DFT results

Crystal & Space group & System & Functional & Remark & Result \\
\hline
gas-phase reaction SnH2Br2 → SnH2Br + Br & - & - & CCSD(T)//PBE0-D3(BJ) & - & BDE_298 323.8 kJ mol⁻¹ \\
initially clean GaN(10-10) with 2.0 adsorbed HF molecules per nm² & - & 0.99 nm² surface cell & HSE06//r²SCAN+rVV10 & - & vacuum potential energy step change from the unmodified surface, relative to the deep-slab potential 0.84 eV \\
transformation of Si(OH)3(OB(OH)2) into B(OH)2(ONH2) and Si(OH)4 by reaction with NH2OH under aqueous conditions & - & non-ionized species at 1 mol·L⁻¹ in pure water, solvent not modeled explicitly & DLPNO-CCSD(T)/CBS//B3LYP-D4 plus ωB97M-V/SMD solvation & checked against only a few measurements & reaction free energy at 25 °C -4.7 kJ mol⁻¹ \\
hydrogenated amorphous silicon carbonitride (SiCN:H) with 21% H (modelled as Si46N32C26H28) & - & reaction Si-C + H2O → Si-OH + H-C of one molecule with one Si-C bond, at one 1.92 Å bond picked as typical, with the attacked Si bonded to 1 H, 1 N and 2 C, and the leaving C to 4 Si at angles of 97°, 111° and 119° to the bond & r²SCAN+rVV10 & the glass is a bond-switching model; this glass's gap and easiest reactions may be those of defects & computed zone-centre energy gap of the cell prior to the molecule's arrival 3.15 eV; computed Γ-point electronic gap of the cell in the initial state (molecule in place, not yet reacted) 3.14 eV; computed HOMO–LUMO gap of the transition-state cell at Γ 3.15 eV; computed supercell band gap at Γ in the product state 3.12 eV \\
layered hexagonal phase of GaN with a gadolinium cation fraction of 16.7%, constrained to stay flat & - & Ga40Gd8N48 SQS supercell, one configuration, coherent with wurtzite (0001) at 0% biaxial strain & DFT (LDA) & not checked against measurements & cell length a 3.262 Å; c-axis lattice parameter 5.129 Å \\
aqueous conversion of [Hf(C3H2O4)(OH)3(H2O)]⁻ (distorted octahedral, singlet, ligand bound by 2 carboxyl O) to [Hf(C3H2O4)(OH)3(H2O)2]⁻ (octahedral, singlet, ligand bound by 1 carboxyl O) & - & balanced by liquid water; ligand, in any protonation state: malonate & PBE0-D3(BJ)/SMD//B3LYP-D4 with no outer waters & not checked against measurements & ΔG° at 25 °C 17.8 kJ mol⁻¹ \\
initially bare Ru(0001), after adsorbing 5.3 O per nm² & - & removal of one surface atom as Ru(g), 0.76 nm² cell & rev-vdW-DF2//r²SCAN+rVV10 & not checked against measurements; an upper bound & ΔE_removal at the most favorable site found, with any ligands drawn from the surface 8.46 eV \\
monoclinic hafnium dioxide & - & Ni substituting for Hf (Ni_Hf), lowest-energy configuration for each charge state & DFT-HSE06 & the spin is unsure; the supercell may bias an open shell's anisotropy; not checked against measurements & (-1/-2) charge transition level above the VBM at -1.5% hydrostatic volume change 1.516 eV; (-1/-2) charge transition level above the VBM at +1.5% hydrostatic volume change 1.363 eV; CTL (-1/-2) referenced to the valence band edge, -2% in-plane biaxial strain on (001) 1.740 eV; CTL (-1/-2) referenced to the valence band edge, +2% in-plane biaxial strain on (001) 1.252 eV; thermodynamic transition level ε(-1/-2) relative to the valence band maximum, uniaxial stress along [100] giving -1% strain 1.502 eV; thermodynamic transition level ε(-1/-2) relative to the valence band maximum, uniaxial stress along [100] giving +1% strain 1.368 eV \\
an adlayer of atomic O on Si-terminated IrSi(011) (axes b < a < c) & - & 1.57 nm² cell & rev-vdW-DF2 & the surface itself rearranges & work function at a coverage of 7.6 per nm² 6.22 eV; mean Bader partial charge summed over each adsorbate, at 7.6 adsorbates per square nanometer -1.39 e; work function at a coverage of 10.2 per nm² 6.59 eV; mean Bader partial charge summed over each adsorbate, at 10.2 adsorbates per square nanometer -1.33 e \\
isolated Sn⁰–Re⁰ atom pair & - & lowest-energy electronic solution found & scalar-relativistic r²SCAN & - & HOMO level at 0.4 Å separation -4.88 eV; HOMO level at 0.45 Å separation -4.50 eV; HOMO level at 0.5 Å separation -4.53 eV; HOMO level at 0.6 Å separation -5.87 eV; HOMO level at 0.7 Å separation -5.62 eV; HOMO level at 0.8 Å separation -5.53 eV \\
α-cristobalite SiO2 (101) with silanol number α_OH = 4.9 nm⁻² (single silanols) & - & Si atom (in C2H7O3Si; bonded to 3 O, and to O of the surface) of the adsorbed product of the step O-Si(nPr)(OMe)2* + H2O → O-Si(OH)(OMe)2* + C3H8 (earlier: Si(nPr)(OMe)3 binds at O-H and loses OMe as MeOH), coverage 0.61 × 10¹⁴ cm⁻² & HSE06 ΔSCF on r²SCAN+rVV10 geometries & its lab check passed, but had no case like this; the product may have lower forms & E_B(Si 2p3/2) (adsorbate-free surface E_vac = 0, calibrated to one experimental line) 108.40 eV; Si 2p3/2 relative binding energy (substrate line set to zero) -0.29 eV \\
cubic Zr3Cu2Zn & Fd-3m & relaxed using the r2SCAN functional & r²SCAN + spin-orbit coupling & - & ballistic conductance per unit area across the (001) plane 0.402 ×10¹⁵ S/m²; ballistic conductance per unit area across the (110) plane 0.399 ×10¹⁵ S/m²; ballistic conductance per unit area across the (111) plane 0.403 ×10¹⁵ S/m² \\